Q: What does r²SCAN molecular dynamics give for a recoiling Hf atom in HfO2 (monoclinic baddeleyite structure, axes a < b < c, β = 99°, bonded to 7 O, 192-atom cell at 0 K, kicked along [0.39 -0.19 -1], 57° from pointing at a bonded neighbour, on a line that passes 1.2 Å from the O atom 3.5 Å ahead, one trajectory after a recoil of 42.8 eV) (remark: may be off, as a trajectory didn't conserve energy well)?
A: The E_pot(t = 92.59 fs) − E_pot(perfect crystal) is 25.41 eV, the E_pot(t = 138.32 fs) − E_pot(perfect crystal) is 29.43 eV, the E_pot(t = 208.14 fs) − E_pot(perfect crystal) is 28.25 eV, the E_pot(t = 309.01 fs) − E_pot(perfect crystal) is 25.97 eV, the E_pot(t = 462.7 fs) − E_pot(perfect crystal) is 21.73 eV and the E_pot(t = 695.07 fs) − E_pot(perfect crystal) is 13.99 eV.

Q: What does PBEsol on r²SCAN geometries give for a primary knock-on sulfur atom in MoS2 (2H, bonded to 3 Mo, 150-atom periodic cell, 0 K, lattice optimised with r2SCAN+rVV10, PKA direction about 3° off the backward extension of a bond, 98° from the closest bond, 133° off the c axis, path 0.2 Å from the S atom lying 4.8 Å ahead, ER = 9.09 eV (single run)) (remark: not checked against measurements)?
A: The trajectory's peak potential energy above that of the defect-free crystal is 7.71 eV.

Task: estimate the r²SCAN molecular dynamics result for a primary knock-on aluminum atom in cubic AlSb (space group F-43m) (primary knock-on atom with 4 bonds to Sb, initial kinetic energy 9.95 eV, directed along [0.27 -0.77 1], 48° from head-on with a bonded neighbor, aimed 1.1 Å wide of the Al atom 4.2 Å ahead, one 144-atom simulation at 0 K).
Answer: E_pot(t = 35.76 fs) − E_pot(perfect crystal) 3.79 eV, E_pot(t = 53.7 fs) − E_pot(perfect crystal) 5.80 eV, E_pot(t = 81.05 fs) − E_pot(perfect crystal) 6.66 eV, E_pot(t = 123.69 fs) − E_pot(perfect crystal) 7.23 eV, E_pot(t = 181.85 fs) − E_pot(perfect crystal) 7.82 eV and E_pot(t = 274.38 fs) − E_pot(perfect crystal) 7.34 eV

Task: estimate the r2SCAN meta-GGA result for a primary knock-on phosphorus atom in cubic InP (space group F-43m) (one simulation of a primary knock-on atom with 4 bonds to indium, 0 K cell of 144 atoms, launched with 17.2 eV roughly 3° off [-1-1-1] and 3° from head-on toward a bonded neighbor, launch line passing 0.1 Å from the indium atom 2.5 Å ahead) (remark: not checked against measurements; may be off, as a trajectory didn't conserve energy well).
Answer: trajectory's peak potential energy above that of the defect-free crystal 14.71 eV

Q: What does r²SCAN molecular dynamics give for a primary knock-on oxygen atom in ZnGaInO4 (layered, Ga/Zn-ordered structure, axes b < a < c, bonded to 2 Ga and 2 Zn, 182-atom cell at 0 K, kicked about 3° off [-100], 58° from pointing at a bonded neighbour, on a line that passes 0.5 Å from the Ga atom 3.9 Å ahead, one trajectory after a recoil of 24.8 eV) (remark: may be off, as a trajectory didn't conserve energy well)?
A: The E_pot(t = 314.54 fs) − E_pot(perfect crystal) is 11.96 eV and the E_pot(t = 468.28 fs) − E_pot(perfect crystal) is 10.36 eV.

Task: estimate the r²SCAN molecular dynamics result for a primary knock-on aluminum atom in cubic AlAs (space group F-43m) (primary knock-on atom with 4 bonds to As, given 11.9 eV of kinetic energy roughly 3° from [110], 38° from head-on with a bonded neighbor, aimed 0.2 Å wide of the Al atom 4.0 Å ahead, one 144-atom simulation at 0 K).
Answer: E_pot(t = 37.33 fs) − E_pot(perfect crystal) 5.55 eV, E_pot(t = 53.33 fs) − E_pot(perfect crystal) 7.73 eV, E_pot(t = 82.07 fs) − E_pot(perfect crystal) 8.44 eV, E_pot(t = 120.8 fs) − E_pot(perfect crystal) 9.33 eV, E_pot(t = 183.79 fs) − E_pot(perfect crystal) 8.88 eV and E_pot(t = 271.44 fs) − E_pot(perfect crystal) 7.76 eV

Q: What does r²SCAN molecular dynamics give for a primary knock-on antimony atom in cubic GaSb (space group F-43m) (primary knock-on atom with 4 bonds to Ga, initial kinetic energy 13.1 eV, directed along [0.75 0.4 1], 54° from head-on with a bonded neighbor, aimed 1.4 Å wide of the Sb atom 4.1 Å ahead, one 144-atom simulation at 0 K)?
A: The E_pot(t = 859.19 fs) − E_pot(perfect crystal) is 6.09 eV and the E_pot(t = 1294.19 fs) − E_pot(perfect crystal) is 5.40 eV.

Q: What does HSE06 on r²SCAN geometries give for a recoiling Ga atom in InGaAs2 (CuAu-ordered zinc blende structure, bonded to 4 As, 144-atom cell at 0 K, kicked along [0.33 -1 -0.5], 25° from pointing at a bonded neighbour, on a line that passes 1.0 Å from the As atom 2.3 Å ahead, one trajectory after a recoil of 11.9 eV) (remark: not checked against measurements)?
A: The trajectory's peak potential energy above that of the defect-free crystal is 9.99 eV.

Q: What does r²SCAN molecular dynamics give for a primary knock-on selenium atom in WSe2 (2H polytype, 3-fold W-coordinated, 150-atom supercell at 0 K, r2SCAN+rVV10 lattice constants, recoil ~3° off a bond axis, pointing towards that neighbour, 3° from the nearest bond direction, 46° from the c axis, impact parameter 0.1 Å to the W atom 2.5 Å ahead, single trajectory at a 35.7 eV recoil)?
A: The E_pot(t = 692.94 fs) − E_pot(perfect crystal) is 18.42 eV and the E_pot(t = 1040.77 fs) − E_pot(perfect crystal) is 17.15 eV.